[TM] SrInP (P4/nmm) (remark: doubtful: it includes the strain energy of another functional's geometry): E_form = -0.7 eV/atom
[HSEsol] Nb1 Ni1 Rh1(010) slab (Amm2), d_slab = 7.2 Å (remark: doubtful: it includes the strain energy of another functional's geometry): surface energy per unit area = 2.9 J/m^2